First-principles data

crystal, symmetry, theory, energy of mixing from AuGaGeSe4 and AuGaGeTe4 in the I-4 structure [meV/atom], hole mass (harmonic mean over directions) [m_e]
AuGaGeTeSe3, P1, GGA-PBE, 3.640, 0.128